KTlBr2 (P-3m1) | HSE06@PBE | calculated minimum direct band gap 3.969 eV
Ni3Fe (I4/mmm), (1 0 0) facet, 7.0 Å thick layer | DFT (PBEsol) | surface energy σ 2.69 J/m^2
ReSTe (R3m), two-dimensional structure, 1L | rev-vdW-DF2 (remark: doubtful) | vacuum work function 4.65 eV
YAuCu4 (F-43m), neutral Y-on-Cu antisite, 24-atom cell | DFT (PBE) | density of states N(E) averaged over approximately E_F ± 0.4 eV 0.393 states/eV per atom
AlTaO4 (Pbcn) | DFT (PBE) (remark: doubtful: it includes the strain energy of another functional's geometry) | formation energy -2.93 eV per atom
Si2CGe (P3m1) | DFT (PBE) (remark: doubtful: it includes the strain energy of another functional's geometry) | formation energy 0.39 eV per atom
GaAlS3 (C2/m), (0 0 1) facet, 13.8 Å thick layer | DFT (PBE) | conduction band minimum below the vacuum level 5.10 eV
rutile TiO2, (1 0 0) facet, 6.9 Å thick layer | HSEsol | calculated minimum direct band gap 3.707 eV [experiment: bulk TiO2 (rutile, P42/mnm): smallest direct gap 3.2 eV]
cubic BaCl2 (Fm-3m), (110) surface, 15.5 Å film | DFT (PBEsol) | calculated electronic band gap 4.76 eV
InAlPSb (P1), Fe substituting for Al (site 3 of 3), 1 in 6 | optB88-vdW (remark: doubtful: the moment doesn't fit the electron count, so bands are partly filled on this k-mesh) | total magnetic moment per cell 3.838 Bohr magnetons | max. atomic spin moment m_s 3.082 Bohr magnetons
CoNiSi4 (R-3m), Cu substituting for Si (10-fold site), 1 in 16 | DFT-LDA (remark: doubtful: it includes the strain energy of another functional's geometry) | substitution energy 1.39 eV
TiNbC2 (R-3m), (10-10) facet, 5.4 Å thick layer | DFT (PBEsol) | density of states N(E) averaged over approximately E_F ± 0.2 eV 0.621 states/eV per atom
SrCa2F6 (I4/mmm) | HSEsol | calculated max. energy gap near E_F 9.023 eV | calculated energy gap between occupied and unoccupied states 9.023 eV
NbW2S6, V_S (q = 0) (next to 2 Nb and 1 W) in a sheet, cell size N_atoms = 27 | DFT (PBEsol) | density of states N(E) averaged over approximately E_F ± 0.4 eV 0.420 states/eV per atom
Cu2InGaS4 (I-4), Pb substituting for Cu (site 1 of 2), 1 in 8 | DFT (PBE) | lattice parameter a 5.602 Å | c lattice constant 11.11 Å | mean distance between the dopant and its 4 nearest neighbours 2.788 Å | volume change per atom 5.602 %
Mo3Re (P4/mmm) | r2SCAN meta-GGA | density of states N(E) averaged over approximately E_F ± 0.4 eV 0.760 states/eV per atom